DFT results

r²SCAN run on Mg3Au2In2Ge2 (Cm) finished: density of electronic states g(E) within roughly 0.4 eV on either side of the Fermi level = 0.283 states/eV per atom